compound  space group  case  method  remark  E_surf [J/m^2]
rhombohedral Nb3V2Mn7(10-11) surface  R3m  -  DFT-r2SCAN  -  2.2
hexagonal BaAuP(11-24) surface  P6_3/mmc  -  r²SCAN+rVV10  -  0.8
NaCoO2  Pna21  (001) surface  DFT-r2SCAN  -  0.8
rhombohedral Cs6O(NO3)(N3)3(02-21) surface  R-3c  -  r²SCAN+rVV10  perhaps lowered by a distortion  0.2
cubic FeCo3(110) surface  Fm-3m  -  DFT-r2SCAN  -  2.5
trigonal Th2COTe(01-11) surface  P3m1  -  r²SCAN+rVV10  may be polar  1.0
Fe3Al  Pm-3n  (221) surface  DFT-r2SCAN  -  2.2
K5Ti6Te12  C2/m  (13-3) surface  r²SCAN+rVV10  -  0.3
orthorhombic CoPd5Si2(111) surface  Pmn2_1  -  DFT-r2SCAN  -  1.6
gamma-Ge3N4  Fd-3m  (311) surface  DFT-r2SCAN  -  2.1
tetragonal MnRhAl(102) surface  P4/mmm  -  DFT-r2SCAN  -  2.1
Co3Rh  Fm-3m  (111) surface  DFT-r2SCAN  perhaps lowered by a distortion  2.6
tetragonal Sr2ReO4(110) surface  I4/m  -  DFT-r2SCAN  -  0.8
monoclinic LiSbSe2(010) surface  Cm  -  DFT-r2SCAN  -  0.2
Co2Pd14S7  Fmm2  (111) surface  DFT-r2SCAN  -  1.1
monoclinic LaFe3O6(10-1) surface  C2  -  DFT-r2SCAN  perhaps lowered by a distortion  1.2
cubic Na2SrGe(100) surface  Fm-3m  -  DFT-r2SCAN  perhaps lowered by a distortion  0.6
cubic Sn3Sb2Se3(110) surface  Pm-3m  -  r²SCAN+rVV10  -  0.4
ZrTi3CrMn3Fe4  R3m  (01-15) surface  DFT-r2SCAN  -  2.5
tetragonal SmCrCoSi2(001) surface  P4/nmm  -  DFT-r2SCAN  -  1.7
hexagonal vanadium arsenide (VAs)  P6_3/mmc  (110) slab  r²SCAN+rVV10  -  1.7
orthorhombic Sm2MoMn3Ge4(131) surface  C222  -  DFT-r2SCAN  -  1.2
hexagonal Zr2Mn3Ge(10-10) surface  P6_3/mmc  -  DFT-r2SCAN  -  1.9
hexagonal CoPd3As2(11-23) surface  P-62m  NSP calculation  DFT-r2SCAN  -  1.1
orthorhombic Cs2NaInBi2(010) surface  Ibam  -  DFT-r2SCAN  -  0.1
hexagonal BaAuAs(11-24) surface  P6_3/mmc  -  DFT-r2SCAN  -  0.6
hexagonal Ti2CuZn3(11-20) surface  P6_3/mmc  -  DFT-r2SCAN  -  1.8
cubic Nb3Zn(211) surface  Pm-3n  -  DFT-r2SCAN  -  2.0
rhombohedral CsZr3F13(01-12) surface  R-3m  -  r²SCAN+rVV10  -  0.3
NiAl2GeO6  R3  (2-1-13) surface  DFT-r2SCAN  may be polar  1.8
triclinic vanadyl arsenate (VAsO5)  P1  (001) slab  DFT-r2SCAN  may be polar  0.3
orthorhombic nitrogen dioxide (NO2)  Pnma  (201) slab  r²SCAN+rVV10  perhaps lowered by a distortion  0.2